monoclinic ZrO2 (P21/c), Nb on Zr's site next to interstitial F, charge -2, spin 1, about C1 symmetry, nucleus: Zr with 7 O at 2.08 to 2.25 Å, 3.51 Å from the atom with the most spin | PBEsol on HSE06 geometries (remark: hardly checked against measurements for such a metal; the isotropic part lacks core polarization) | axial hyperfine parameter b of ⁹¹Zr (defined by A∥ = a + 2b) -0.31 MHz